We ran harmonic transition-state theory on RPBE//rev-vdW-DF2 on the reaction CH3OH* + O* → CH3O* + OH* on Ru(10-15) (remark: the barrier may be too low, as DFT didn't follow the whole path) and found that its log10 k_fwd (s⁻¹ per site, unit coverages) at 200 °C is 6.4, its log10 k_fwd (s⁻¹ per site, unit coverages) at 300 °C is 7.4, its log10 k_fwd (s⁻¹ per site, unit coverages) at 400 °C is 8.1 and its log10 of the reverse rate coefficient in s⁻¹ per surface site at 300 °C, for unit coverages of the reacting species is 3.6.
We ran DFT (LDA) on Hf₀.₅Zr₀.₅O₂ in the tetragonal P42/nmc structure with Fe replacing 12.5% of the cations, charge-balanced by vacancies on 3.12% of the O sites (σ = 0, single SQS configuration, Hf₁₄Zr₁₄Fe₄O₆₂) (remark: the same calculation in r2SCAN+rVV10 missed its lab check; the tetragonal cell is distorted, and is tetragonal only on average; the gap is narrow, which makes responses unsure) and found that its mean static dielectric constant at fixed strain is 26.9, its lowest principal static κ at fixed strain is 23.2, its median principal value of the static relative permittivity tensor, constant strain is 28.0 and its largest principal static relative permittivity ε^S is 29.4.
We ran RPA+rSE@PBEsol//r²SCAN+rVV10 on EtOH adsorbed on amorphous SiO2 with 4.1 Si-CH3 per nm² (molecularly adsorbed at 0.69 per nm²) (remark: not checked against measurements; one small patch, and a learned potential made the glass) and found that its binding energy to the surface (negative if bound) is -0.47 eV.
When nitrogen substituting for oxygen in amorphous indium gallium zinc oxide (In:Ga:Zn = 1:3:2) (O position, pre-defect bond distances (Å): 1.85 (Ga), 2.06 (In), 2.12 (In), 2.47 (Zn)) is calculated with HSE06 (relaxed in HSE06) (remark: a learned potential made the glass; not checked against measurements, and a related check on crystals missed; one site in one model), the effective electron–electron correlation energy U is 0.69 eV.
When wurtzite AlN with Mg and Zr substituting for 25% and 25% of all cations, respectively, and successively filling neighboring (0001) planes (monodomain state, Al₂₄Mg₁₂Zr₁₂N₄₈ cell at its equilibrium lattice parameters) is calculated with DFT (r2SCAN) (remark: the same calculation in r2SCAN+rVV10 missed its lab check), the piezoelectric strain constant d33 is 10.7 pm/V, the piezoelectric strain constant d31 is -4.5 pm/V, the piezoelectric strain constant d15 is -7.1 pm/V and the d33,f (clamped film, along c) is 6.23 pm/V.
We ran DFT (r2SCAN) on an O atom (bonded to 1 In and 2 Zn; 3.10 Å from the defect) at an O vacancy holding one H (charge -1; as H on metal; the missing O was bonded to 2 In and 1 Zn; nearest metals In at 1.4 Å, In at 2.4 Å, Zn at 2.6 Å, Ga at 3.1 Å and In at 3.7 Å) in a-InGaZnO₄ at a low density of 4.75 g/cm³ (remark: such values missed their lab check; a learned potential made the glass; metals trap two of the electrons, and in HSE06 such forms are almost never as stable as charge +1) and found that its nuclear quadrupole coupling constant C_Q of ¹⁷O is 4.80 MHz and its asymmetry parameter η of the electric field gradient tensor is 0.53.
We ran transition-state theory on HSE06-D3(BJ)//r²SCAN+rVV10 on the reaction O-H* + HfCp(NMe2)3 → O-Hf(C5H5)(NMe2)2* + HNMe2 (HfCp(NMe2)3 = (cyclopentadienyl)tris(dimethylamido)hafnium) at a full inhibitor layer of (dimethylamino)trimethylsilane (bound by SiMe3(NMe2) + H* → SiC3H9* + C2H7N; 2.5 per nm²) on amorphous HfO2 with 6.7 OH per nm² (1.19 nm² cell, gas at 10 Pa) (remark: not checked against measurements; a surface atom is drawn up, over an unknown barrier; an unconfirmed saddle; one patch of a glass that a learned potential made; with estimated vibrations) and found that its Arrhenius activation energy of the reaction from the adsorbed state at 250 °C is 2.10 eV, its log10 of the rate constant from the adsorbed state in s⁻¹ at 250 °C is -12.1, its log10 of the back-reaction rate constant in s⁻¹ at 250 °C is 6.3 and its log10 of the reaction probability per impingement at T = 250 °C is -23.1.
When a surface Si atom (bonded to F and 2 Si, and to N of the adsorbate; 1.4 Å below the adsorbate-free surface's top heavy atom) beside reacted pyridine (inserted into a surface Si-Si bond) on Si(100)-(2×1):F with F–Si–Si–F dimers (0.85 nm⁻² coverage) is calculated with r²SCAN on r²SCAN+rVV10 geometries (remark: other products may be lower), the ground-state QTAIM charge of Si is 1.56 e and the q_Bader(Si) with the core hole (hole charge included) is 0.78 e.
When a surface Mo atom (bonded to 10 Mo, and to 2 Si of the adsorbate; level with the adsorbate-free surface's top heavy atom) beside reacted Si2Cl6 (split into 2 × ClSi (on Mo) and 4 × Cl (on Mo)) on clean Mo(110) surface (0.89 nm⁻² coverage) is calculated with PBEsol ΔSCF on r²SCAN+rVV10 geometries (remark: its lab check passed, but had no case like this; other products may be lower), the Mo 3d5/2 binding energy (referenced to the Fermi level, calibrated to one measured line) is 227.59 eV and the E_B(Mo 3d5/2) − E_B(substrate Mo 3d5/2) is -0.30 eV.
When Pt at the Si position in β-trisilicon tetranitride (charge -3, spin 1/2, about C1 symmetry, nucleus: Pt with 4 N at 2.00 to 2.28 Å and 1 Si at 2.30 Å, part of the defect and with the most spin) is calculated with hybrid DFT (HSE06) (remark: transition-metal guests' couplings missed their lab check; the orbital term is left out, and may be large), the axial hyperfine parameter b for platinum-195 (defined by A∥ = a + 2b) is 257 MHz.
When an N atom (bonded to 2 H and C) of gaseous (3-aminopropyl)triethoxysilane (APTES) (single molecule in vacuum) is calculated with r²SCAN ΔSCF on r²SCAN+rVV10 geometries, the E_B(N 1s) (E_vac = 0, calibrated to one experimental line) is 404.56 eV, the N 1s chemical shift referenced to the nitrogen atom bonded to 3 H in the free NH₃ molecule is -0.96 eV, the N 1s CLS in the initial-state approximation, relative to N bonded to 3 H in an isolated NH₃ molecule is -0.05 eV and the N 1s final-state shift (screening part only) vs. N bonded to 3 H in NH₃(g) is -0.91 eV.
We ran a collision-limit estimate on ωB97M-V//PBE0-D3(BJ) on the gas-phase reaction AuMe3(CNMe) → AuMe3 + CNMe (CNMe: methyl isocyanide) (remark: not checked against measurements) and found that its log10 of the upper limit to the high-pressure-limit rate constant (s⁻¹) at 200 °C is 2.8, its log10 of the upper limit to the high-pressure-limit rate constant (s⁻¹) at 300 °C is 5.4 and its log10 of the upper limit to the high-pressure-limit rate constant (s⁻¹) at 400 °C is 7.2.